Pd at the coincidence interface of Cu(001) with TiN(001), most stable site, one solute atom per 0.83 nm², matched at 13:9 surface cells, rotated by 33.7°, TiN strained by 1.5% and 1.5% by DFT (r2SCAN) (remark: an idealized interface, with no sites tried inside the TiN) => shortest Pd-Cu distance from the solute 2.54 Å, Bader charge of the Pd solute -0.32 e, Voronoi volume of the Pd solute 13.8 Å³